C (carbon) (Fd-3m, cubic), intrinsic stacking fault (ISF) on (111), with 10×10²⁰ free electrons per cm³; DFT-r2SCAN; expansion normal to the fault: 0.054 Å
acetylacetone in its enol form on bare Ti(0001), coverage 0.84 per nm², intact; rev-vdW-DF2 (remark: the program warned about an electronic state; at best metastable, as a reacted form is lower in r2SCAN+rVV10); shortest bond from adsorbate O to surface Ti: 2.01 Å
organosilicate glass (SiCOH) with CH2 as a quarter of its bridges (modelled as Si32C16O48H32), one Kr atom; transition-state theory on PBE0-D3(BJ) on r²SCAN+rVV10 geometries (remark: not checked against measurements; the glass is a bond-switching model; uncertain by an order of magnitude or more; a real film may be far more permeable); log10 of the permeability in mol/(m s Pa) (dilute gas, 200 °C, median over 5 cells): -24.0; log10 of the permeability in mol/(m s Pa) (dilute gas, 400 °C, median over 5 cells): -21.1
the reaction BHCl2* → BHCl* + Cl* on W(110); rev-vdW-DF2; B-Cl distance in the transition state (breaking bond): 2.19 Å; magnitude of the transition state's imaginary frequency (rigid slab): 162 cm-1; net Bader charge on the adsorbate in the transition state: -0.96 e; zero-point correction to the forward barrier: -0.03 eV